Computed values

According to DFT (PBEsol), FePtCu₂ (P4mm) has a lattice constant a of 2.675 Å and a lattice constant c of 6.931 Å. At the optB88-vdW level, WTi₂SiC₄ (Pm) shows a density of states within about 0.4 eV of the Fermi level of 0.356 states/eV per atom. At the DFT (PBEsol) level, the Ir₂RhCo₃(11-20) surface (P3m1) (t_film = 3.9 Å) shows a net magnetic moment of 0.87 μB/atom. According to r2SCAN meta-GGA, a neutral Co-on-Sn antisite defect (11-fold site) in Co₅Ga₃Sn₂ (P2₁/m) (supercell size: 40 atoms) has a mean outward shift of the defect site's first shell of neighbours of -0.138 Å and a largest shift of a host atom of 0.262 Å.